Calculated properties

amorphous SiO$_2$ slab bearing 4.1 surface Si-CH$_3$ groups per nm², reaction Ru(tmm)(CO)3 → Ru(tmm)(CO)2* + CO (Ru(tmm)(CO)3 = tricarbonyl(trimethylenemethane)ruthenium), 1.45 nm² cell, gas at 10 Pa | transition-state theory on ωB97M-V//r2SCAN+rVV10 (remark: not checked against measurements; may include the release of crowding strain; one patch of a glass that a learned potential made; the slab may have a lower form) | Arrhenius activation energy of the gaseous product's desorption step, 250 °C: 0.14 eV | base-10 logarithm of the product desorption rate constant in s⁻¹ at 250 °C: 12.2